DFT results

zinc-blende cadmium telluride (space group F-43m), vacancy on the Cd sublattice complexed with a Na substitutional on Cd, charge -1, atom: Na with 6 Te at 3.08 to 3.84 Å and 2 Cd at 3.42 Å, part of the defect
functional: HSE06 ΔSCF on r2SCAN geometries
remark: such values missed their lab check, which had only other elements
Na 1s core-level binding energy shift relative to substitutional Na on the Cd site in charge state -1: 0.95 eV

rock-salt magnesium oxide, Na substitutional on Mg complexed with an Al substitutional on Mg, charge 0, atom: Na with 6 O at 2.21 to 2.22 Å, part of the defect
functional: HSE06 ΔSCF on r2SCAN geometries
remark: such values missed their lab check, which had only other elements
Na 1s core-level binding energy shift relative to substitutional Na on the Mg site in charge state -1: 0.41 eV